Computed values

formula & case & method & remark & simultaneous adsorption energy of both reactant molecules (below zero when bound) [eV] \\
\hline
amorphous SiO$_2$ surface with 1.4 free OH/nm² & etch step (*O)3Si(OH) + HF(g) + H2O(g) → (*O)3SiF + H2O(g) + H2O(g) (HF replacing OH, with H2O as the proton's relay), Si site with initial Si-O bond lengths of 1.62, 1.64, 1.64 and 1.66 Å, cleavage of the 1.62 Å bond, 1.45 nm² surface cell & HSE06-D3(BJ)//r2SCAN+rVV10 with a ωB97M-V cluster correction & not checked against measurements; a lower adsorbed state, with the proton already passed, may exist; one patch of a glass that a learned potential made; one site of one small amorphous model; the surface is metastable, as it has a lower form & -0.96 \\